DFT results

Sr3BiO6 [R-3], neutral Sr-on-Bi antisite (site 2 of 2), 40-atom cell
functional: r2SCAN+rVV10+SOC
DOS within ~0.4 eV of EF: 1.140 states/eV per atom

ScNi2Ag [P4/mmm]
functional: HSE06
DOS within ~0.4 eV of EF: 0.321 states/eV per atom
Voigt–Reuss–Hill shear modulus: 56.86 GPa
Young's modulus (Voigt–Reuss–Hill average): 149.3 GPa
elastic constant C11: 198.7 GPa
elastic constant C12: 86.60 GPa
elastic constant C13: 109.2 GPa

A15 V3Ge, Pd_Ge, site fraction 1/8
functional: PBEsol
ΔE_sub: 0.9 eV

HfSi2 [P21/m]
functional: PET-OMAD-S (machine-learned potential)
bulk modulus B0: 133 GPa

(11-20)-oriented trigonal LiRaFeF6 surface [P312, #149], t_film = 8.0 Å
functional: r²SCAN
ionisation energy: 7.2 eV

L11 PtCu, Bi_Cu, site fraction 1/16
functional: r²SCAN
ΔE_sub: 1.1 eV

TlInF3 [C2/m], (110) surface, 12.5 Å film
functional: HSE06
computed direct gap Eg,dir: 3.541 eV

orthorhombic KGaH2 [Cmcm, #63]
functional: HISS
remark: doubtful
reciprocal of the direction-averaged inverse hole effective mass: 0.323 mₑ

trigonal BaZn2Bi2 [P-3m1, #164]
functional: PET-OMat-S (machine-learned potential)
atomic volume: 33 Å³ per atom

(100)-oriented monoclinic Ca2Ni2Ga3 surface [C2/m, #12], t_film = 8.9 Å
functional: r²SCAN
mean nearest-neighbour (NN) spacing: 2.501 Å
extent of the slab's atomic coordinates along the surface normal: 7.170 Å
minimum interatomic distance: 2.378 Å

tetragonal ordered Mg1.5Zn1.5BN3 [I4mm, #107]
functional: vdW-DF3-opt2
remark: doubtful: it includes the strain energy of another functional's geometry
formation energy: -0.6 eV per atom

trigonal Ta2WCo9 [P-3m1, #164]
functional: PBEsol
remark: without LO-TO splitting
highest phonon wavenumber at q = 0 (without LO–TO splitting): 297 cm⁻¹

tetragonal CdCoOS [P4/nmm, #129]
functional: PBEsol
softest optical mode frequency at q = 0 (negative if unstable): 25.16 cm⁻¹

(100)-oriented monoclinic CoNiSi2 surface [P21, #4], t_film = 8.8 Å
functional: PBEsol
E_surf: 2.3 J/m^2

tetragonal Sr2Cu4GeAs3 [P-4m2, #115]
functional: r²SCAN
DOS within ~0.4 eV of EF: 0.304 states/eV per atom

(11-20)-oriented trigonal Mg2PbS3 surface [P-3m1, #164], t_film = 7.6 Å
functional: PBEsol
ionisation energy: 4.8 eV